{"compound": "manganese gallium nitride", "space_group": "P4/mmm, tetragonal", "system": "(001) in-plane biaxial strain of +3%, no out-of-plane cell relaxation", "method": "GGA-PBEsol", "remark": "not the ground state", "longest distance from Ga to its first shell of neighbours [Å]": 2.728}
{"compound": "MgZnO2", "space_group": "Cm, monoclinic", "system": "+4.5% [100]/[010] shear strain", "method": "rigid-ion Morse (force field)", "energy relative to the unstrained cell [meV/atom]": 3.013, "shear stress [GPa]": 1.813}
{"compound": "As4Se4BrClI2", "system": "nanosheet, uniaxial strain of +2.25% parallel to the shortest primitive vector", "method": "GGA-PBEsol", "hole mass (harmonic mean over directions) [m_e]": 1.156, "energy relative to the unstrained cell [meV/atom]": 2.510, "uniaxial stress, positive in tension [N/m]": 1.194}
{"compound": "cadmium cobaltite", "space_group": "Fd-3m, cubic", "method": "PBE+U", "largest spin moment on one atom [μB]": 0.000}